Mn1 Mo2 N3 (space group P63/mcm, No. 193); DFT-r2SCAN; atomic volume 10.1 Å^3/atom
PdPb3 (space group Cmce), no spin; DFT-r2SCAN; atomic volume 26.1 Å^3/atom